Calculated properties

formula & system & method & remark & result \\
\hline
cyclo[CH$_{2}$CH$_{2}$CH$_{2}$CH$_{2}$CH$_{2}$]* → cyclo[CH$_{2}$CH$_{2}$CH$_{2}$CH$_{2}$CH]* + H* on the Al/Cu-terminated η2-CuAl(001) surface (axes b < c < a) & - & r²SCAN+rVV10//rev-vdW-DF2 & not checked against measurements & reaction energy (each species adsorbed separately) -0.02 eV \\
surface reaction CH$_{2}$OH_ads → HCHO_ads + H_ads on RuAl(110), Al/Ru termination & - & optB88-vdW//rev-vdW-DF2 & not checked against measurements & reaction energy (each species adsorbed separately) -0.91 eV \\
clean Pt(111) & reaction MoF6 → MoF5* + F* (dissociative adsorption), 1.07 nm² supercell & r²SCAN+rVV10 & not checked against measurements; its electronic state is in doubt & reaction energy (from the separated reactants to the product) 0.14 eV \\
a-In$_{2}$O$_{3}$ & reaction In-O + H2 → In-H + H-O of one molecule with one In-O bond, for one 2.11 Å bond chosen for a low-energy transition state, attacked In bonded to 5 O, leaving O bonded to 4 In at 105°, 109° and 121° to that bond & rev-vdW-DF2 on r²SCAN+rVV10 geometries & the same calculation in r2SCAN+rVV10 missed its lab check on reaction energies; a learned potential made the glass; other bonds change too; the search is unsure in glasses with a metal; reducing the cations instead may be far more favourable; the molecule falls apart with no barrier; the attacked bond doesn't fully break & reaction energy (from the free gas and the empty glass, negative if favourable) -0.11 eV \\
reaction iPr-amd* → CH3CH(CH3)NCCH3* + CH3CH(CH3)N* on Al-terminated NiAl(100) & iPr-amd: N,N'-diisopropylacetamidinate & optB88-vdW//rev-vdW-DF2 & not checked against measurements & reaction energy (each species adsorbed separately) -0.68 eV \\
bare diamond(100) with symmetric dimers (2×1) & etch step NF3(g) → F (on 1 C) + NF2 (near the surface, with no covalent bond to it) (NF3 breaking its N-F bond), cell area 1.01 nm² & RPBE//r²SCAN+rVV10 & not checked against measurements; a structure isn't fully relaxed; its electronic state is in doubt; r2SCAN+rVV10's magnetism here may be an artefact & reaction energy (from the separated reactants to the product) -1.40 eV \\
the reaction AlH(CH3)2* → AlH(CH3)* + CH3* on Al/Co-terminated CoAl(110) precovered with 3.3 CH2CHCH2 per nm² & 0.91 nm² cell & rev-vdW-DF2 & this method puts whole depositions too far uphill & reaction energy (each species adsorbed separately) -0.73 eV \\
Ge(110) with one H bonded to every outermost Ge atom & etch step (*Ge)(*GeH)2GeF + F(g) → (*GeH)2GeF2 + *Ge• (F• breaking the Ge-Ge back bond), 1.36 nm² supercell & rev-vdW-DF2//r²SCAN+rVV10 & not checked against measurements & reaction energy (from the separated reactants to the product) -3.29 eV \\
the reaction Zr(CH3CH(CH2)CH3)F3* → ZrF3* + CH3CH(CH2)CH3* on Al-terminated D023-ZrAl3(110) & - & optB88-vdW//rev-vdW-DF2 & this method puts whole depositions too far uphill & reaction energy (each species adsorbed separately) 0.51 eV \\
fivefold-coordinated site on GaF$_{3}$(01$\bar{1}$2) & ligand transfer F* + AlCl(CH3)2 → Cl* + AlF(CH3)2, which hands Cl to a top Ga atom (originally bonded to 5 F; already with 1 Cl in place of as many F), 2.01 nm² supercell & ωB97M-V//r²SCAN+rVV10 & not checked against measurements; other bonds change too; the ligand ends on another atom & reaction energy (from the separated reactants to the separated products) -0.66 eV \\
a-TiO$_{2}$ & reaction Ti-O + HCl → Ti-Cl + H-O of one molecule with one Ti-O bond, at a typical 2.02 Å bond making Ti–O–Ti angles of 101° and 138°, target Ti bonded to 6 O, leaving O to 3 Ti & rev-vdW-DF2 on r²SCAN+rVV10 geometries & the same calculation in r2SCAN+rVV10 missed its lab check on reaction energies; a learned potential made the glass; other bonds change too; the search is unsure in glasses with a metal; the molecule splits at another bond first; the attacked bond doesn't fully break & reaction energy (from the free gas and the empty glass, negative if favourable) 1.21 eV \\
CH$_{3}$CH$_{2}$OH* → CH$_{2}$CH$_{2}$OH* + H* on Ru(0001) with 1.9 chd per nm² & 1.59 nm² cell, chd: 1,3-cyclohexadiene & optB88-vdW//rev-vdW-DF2 & not checked against measurements & reaction energy (each species adsorbed separately) 0.06 eV \\
CH$_{3}$OH(a) → CH$_{3}$(a) + OH(a) on Rh(111) precovered with 3.0 × 10¹⁴ PF$_{3}$/cm² & supercell area of 1.01 nm² & optB88-vdW//rev-vdW-DF2 & not checked against measurements & reaction energy (each species adsorbed separately) 0.06 eV \\
surface reaction SiH$_{3}$N(CH$_{3}$)$_{2}$_ads → SiH$_{2}$N(CH$_{3}$)$_{2}$_ads + H_ads on CoSi$_{2}$(110), Co/Si termination & - & optB88-vdW//rev-vdW-DF2 & not checked against measurements; an adsorbed state has a lower form, perhaps behind a barrier & reaction energy (each species adsorbed separately) -0.68 eV \\
amorphous ZrF4 & ligand transfer F* + Hhfac → hfac* + HF, which hands hfac to a top Zr atom (originally bonded to 6 F), 1.39 nm² cell & ωB97M-V//r²SCAN+rVV10 & not checked against measurements; one site of one small amorphous model; other bonds change too & reaction energy (from the separated reactants to the separated products) -0.02 eV; desorption energy of the gaseous product 0.71 eV \\
reaction CuI* + Al* → AlI* + Cu* on Al-terminated θ-CuAl2(001) precovered with 15.7 Al per nm² & supercell area of 1.46 nm² & rev-vdW-DF2 & this method puts whole depositions too far uphill; the surface itself rearranges; it may split as it lands; an adsorbed state may be short-lived & reaction energy (each species adsorbed separately) -0.18 eV \\
reaction Mo((CH3)3CN)2* → Mo((CH3)3CN)* + (CH3)3CN* on Mo/N-terminated β-Mo2N(001) & - & r²SCAN+rVV10//rev-vdW-DF2 & this method puts whole depositions too far uphill; the program warned about an electronic state & reaction energy (each species adsorbed separately) 1.44 eV \\
a-La$_{2}$Si$_{2}$O$_{7}$ & reaction Si-O + H2S → Si-SH + H-O of one molecule with one Si-O bond, lowest-lying among such bonds considered & r²SCAN+rVV10 & this method missed its lab check on reaction energies; a learned potential made the glass; the search is unsure in glasses with a metal; the attacked bond doesn't fully break & reaction energy (from the free gas and the empty glass, negative if favourable) 0.59 eV \\
H-terminated AlN(0001)-(2×2) with N adatoms & reaction CH3(g) + H* → CH4(g) (abstraction by a radical) at a surface N adatom, 1.00 nm² supercell & rev-vdW-DF2//r²SCAN+rVV10 & not checked against measurements & reaction energy (from the separated reactants to the separated products) 0.29 eV; reaction energy (from the separated reactants to the adsorbed products, before desorption) 0.19 eV; desorption energy of the gaseous product 0.10 eV \\
fluorinated α-Al$_{2}$O$_{3}$(0001) with 15.3×10¹⁴ F/cm² & ligand transfer F* + B(CH3)3 → CH3* + BF(CH3)2, which hands CH3 to a top Al atom (originally bonded to 3 O and 3 F), 1.37 nm² supercell & rev-vdW-DF2//r²SCAN+rVV10 & not checked against measurements; a surface atom is also pulled from its site; the product has a lower form & reaction energy (from the separated reactants to the separated products) 2.29 eV; desorption energy of the gaseous product 0.53 eV \\
the reaction ZrCp2Cl2* → ZrCpCl2* + (Cp)* on Si-terminated ZrSi2(021) (axes c < a < b) & - & r²SCAN+rVV10//rev-vdW-DF2 & this method puts whole depositions too far uphill & reaction energy (each species adsorbed separately) -0.97 eV \\
fluorinated monoclinic ZrO2(-111), with 18.0 F per nm² & ligand transfer F* + BCl3 → Cl* + BFCl2, which hands Cl to a top Zr atom (originally bonded to 5 F and 3 O; already with 1 Cl in place of as many F), 1.33 nm² cell & ωB97M-V//r²SCAN+rVV10 & not checked against measurements; a surface atom is also pulled from its site; the starting surface has a lower form; the surface is metastable, as it has a lower form & reaction energy (from the separated reactants to the adsorbed products, before desorption) -0.08 eV \\
fluorinated β-Ga2O3(010), with 11.6 F per nm² & ligand transfer F* + SiCl2(CH3)2 → Cl* + SiFCl(CH3)2, which hands Cl to a top Ga atom (originally bonded to 3 F and 2 O), 1.37 nm² cell & rev-vdW-DF2//r²SCAN+rVV10 & not checked against measurements; the ligand ends on another atom; the surface is metastable, as it has a lower form & reaction energy (from the separated reactants to the separated products) -0.76 eV; desorption energy of the gaseous product 0.22 eV \\
hydroxylated monoclinic HfO2(-111), with 2.3 terminal OH and 2.3 bridging OH per nm² & reaction O-H* + WF6 → O-WF5* + HF (first ligand exchange), 1.31 nm² cell & HSE06-D3(BJ)//r²SCAN+rVV10 & not checked against measurements; a surface atom is also pulled from its site; other bonds change too & reaction energy (from the separated reactants to the separated products) -2.30 eV \\